{"compound": "MgHg3Te4", "space_group": "Pmn21", "system": "(110) surface, ending in MgTe over HgTe, from the bulk band edges", "method": "HSE06", "electron affinity χ [eV]": 4.62}